According to HSE06, intrinsic part, bands filled at 300 K, LiCu3Bi8Te2 [P3m1, #156] has a σSH (HSE06) of 349 ħ/e S/cm and a SHC for spin along the spin-current direction (HSE06) of 458 ħ/e S/cm. According to AMSET without the carriers' screening of phonons (r2SCAN's bands fitted to HSE06's, with spin-orbit coupling), CuCdAuSiTe4 [I-4, #82] (temperature: 600, bands: hse06, carriers: electrons, doping: 19) has a Fröhlich scattering rate for electrons in the pristine material at 600 K of 33.1 per ps and an AMSET thermopower at n = 10¹⁹ cm⁻³ and T = 600 K of -200 uV/K. At the r2SCANh level, La4Ti3O12 [R32] shows a magnetic moment of 0.0 Bohr magnetons per atom. According to r2SCAN+D4, SeCl2 [P212121, #19] has a calculated dE_g/d ln V of 0.52 eV, a dE_g/dP of -59.4 meV per GPa and a calculated direct-gap volume deformation potential aV of 0.47 eV. According to DFT-r2SCAN, Sc2Mg12N3 [R-3m] has a calculated band gap of 0.0 eV. At the DFT-r2SCAN level, GdTiO3 [Pnma] shows a shear modulus of 81 GPa and a modulus of elasticity of 213 GPa. At the DFT-r2SCAN level, Ba2Zn2BrF7 [P21/m, #11] shows a bulk elastic modulus of 63 GPa. According to DFT-r2SCAN, a (001) slab of Sc5Ta2B12 [Immm, #71] has an E_vac − EF of 3.1 eV. At the DFT-HSE06 level, MgSi10C10 [P3m1] shows a heat of formation of -0.2 eV per atom. According to r2SCAN+rVV10, ordered GeTe0.5Se0.5 [R3m, #160] has a V/N of 25 Å³ per atom. According to DFT-r2SCAN, Cs2Rh2CuZnAs2S2 [P-4m2] has a magnetic moment of 0.0 Bohr magnetons per atom. At the r2SCAN+rVV10 level, a (120) slab of Ti6Ru5OsP6 [Amm2, #38] shows an E_vac − EF of 4.3 eV. At the DFT-r2SCAN level, KLuMg6S8 [P-3m1, #164] shows a mass density of 2.75 g/cm3, a formation energy ΔEcp relative to the most competing phases of 32 meV atom⁻¹ and a cohesive energy of the solid of 4.19 eV per atom. According to r2SCAN+rVV10, a (01-19) slab of Na2Ca2N [P-3m1, #164] (remark: perhaps lowered by a distortion) has an E_surf of 0.5 J/m^2. According to DFT-r2SCAN, W2ReC3 [P-6m2, #187] has a bulk elastic modulus of 415 GPa. At the DFT-r2SCAN level, La2Pd4Al5 [Fmmm, #69] shows a magnetic moment of 0.0 Bohr magnetons per atom. At the r2SCAN's bands fitted to HSE06's (with spin-orbit coupling) level, ordered Mg0.25Cd0.5Zn0.25As [P21, #4] (temperature: 600, bands: hse06, carriers: electrons, doping: 19) shows a SOC-included HSE06 gap of the input bands of 0.80 eV. According to Meep, on r2SCAN+rVV10 with the gap of HSE06, InSb3O6 [Ia-3, #206] has an extinction ratio of the wire-grid polariser at a wavelength of 193 nm of 30.4 dB and a wire-grid transmittance T at λ = 193 nm of 31 %. At the DFT-r2SCAN level, a (001) slab of SnAs [C2/m, #12] shows an ionization energy of 5.2 eV. According to r2SCAN+U, murdochite (PbCu6O8) has an energy gain of the FM state over the most stable alternative spin configuration of -52 meV per magnetic atom. At the a learned potential, quasi-harmonic to first order, on a structure that the potential relaxed and DFT didn't level, CuZn10Mn13Te24 [C222] shows a thermal expansion coefficient along the c axis at 300 K from a machine-learned potential of 6.4 10⁻⁶/K. According to DFT-r2SCAN, a (10-11) slab of ScAlTeO6 [P321, #150] (remark: may be polar) has an E_surf of 1.4 J/m^2. According to DD-r2SCANH with spin-orbit coupling, Rb2SnCl2F2 [Pnma, #62] has a calculated band gap of 6.8 eV. According to DFT-HSE06, PtP2S6 [C2, #5] has a calculated band gap of 1.9 eV.